DFT results

| Crystal | Symmetry | Functional | Result |
|---|---|---|---|
| Pu₂MnSi₂ | C2/m | r²SCAN | Pu-6d N(EF) per eV per Pu atom 0.30; Pu-5f N(EF) per eV per Pu atom 1.25; Mn-3d N(EF) per eV per Mn atom 0.29; Si-3p N(EF) per eV per Si atom 0.19 |
| Cs₂Ag₂HfTe₄ | C222 | r2SCAN+rVV10 | average volume per atom 36.1 Å³/atom |